formula & space group & case & method & remark & result \\
\hline
Ag2AuAsS4 & I-4 & holes & r2SCAN with spin–orbit coupling & The undoped crystal's own electrons and holes change the coefficient by 10 μV/K or more up to 10¹⁸ per cm³ at 300 K, up to 10¹⁹ at 600 K and up to 10²⁰ at 900 K, and the second set's often at heavier doping and lower temperature too. Those values, of which some even have their sign reversed, hang on the gap, and on giving electrons and holes the same relaxation time. r2SCAN usually makes a gap too narrow. HSE06 gives these bands a gap of 0.83 eV & thermopower at 300 K for a doping level of 1e+18 cm⁻³ 451 uV/K; thermopower at 300 K for a doping level of 1e+19 cm⁻³ 367 uV/K; thermopower at 300 K for a doping level of 1e+20 cm⁻³ 241 uV/K; thermopower at 300 K for a doping level of 1e+21 cm⁻³ 116 uV/K \\
NaCl-type lutetium nitride & - & CB electrons & r2SCAN with spin–orbit coupling & The undoped crystal's own electrons and holes change the coefficient by 10 μV/K or more up to 10¹⁸ per cm³ at 300 K, up to 10¹⁹ at 600 K and up to 10²⁰ at 900 K, and the second set's often at heavier doping and lower temperature too. Those values hang on the gap, and on giving electrons and holes the same relaxation time. r2SCAN usually makes a gap too narrow & thermopower at 300 K for a doping level of 1e+18 cm⁻³ -297 uV/K; thermopower at 300 K for a doping level of 1e+19 cm⁻³ -212 uV/K; thermopower at 300 K for a doping level of 1e+20 cm⁻³ -71 uV/K \\
rhombohedral TlDyS$_{2}$ & R-3m, #166 & CB electrons & r2SCAN with spin–orbit coupling & - & thermopower at 300 K for a doping level of 1e+18 cm⁻³ -624 uV/K; thermopower at 300 K for a doping level of 1e+19 cm⁻³ -426 uV/K; thermopower at 300 K for a doping level of 1e+20 cm⁻³ -231 uV/K; thermopower at 300 K for a doping level of 1e+21 cm⁻³ -69 uV/K \\
tolovkite (IrSbS) & P2$_{1}$3, #198 & p-type carriers & HSE06 with spin–orbit coupling & - & thermopower at 300 K for a doping level of 1e+18 cm⁻³ 541 uV/K; thermopower at 300 K for a doping level of 1e+19 cm⁻³ 345 uV/K; thermopower at 300 K for a doping level of 1e+20 cm⁻³ 164 uV/K; thermopower at 300 K for a doping level of 1e+21 cm⁻³ 47 uV/K \\